Simulation summary

[PET-OMAD-S (machine-learned potential)] ordered Cd0.5Zn0.5S (R3m): heat of formation = -0.70 eV atom⁻¹